DFT results

LiCoC2O6 (R-3, No. 148)
functional: r²SCAN+U
formation energy per atom: -1.61 eV atom⁻¹